Computed values

Calculations on an H that isn't a hydroxyl's at an O vacancy holding one H (charge 0; with one electron trapped on metals) in underdense amorphous InGaZnO₄ of density 5.24 g/cm³ with LAK on r2SCAN geometries (remark: not checked against measurements; a learned potential made the glass; such forms are almost never the stable ones; some sites may ionize in a larger cell; some sites aren't minima in HSE06) yield an isotropic ¹H hyperfine coupling (mean over 14 sites) of 53 MHz, an isotropic ¹H hyperfine coupling (lowest of 14 sites) of 4 MHz, an isotropic ¹H hyperfine coupling (highest of 14 sites) of 147 MHz and a scatter (1σ) of the isotropic ¹H hyperfine coupling (over 14 sites) of 44 MHz.